Calculated properties

When PbCdSn2S4 [C2/m, monoclinic] is calculated with DFT (PBEsol) (remark: without LO-TO splitting), the highest zone-center phonon is 242 cm-1.